Computed values

Compound  Theory  0 K thermochemical threshold energy [eV]
gas-phase electron–CF<sub>3</sub>I collision process yielding the CF<sub>3</sub>⁺ fragment ion, a neutral I atom and 2 free electrons  ωB97M-V//ωB97X-D3(BJ)  11.18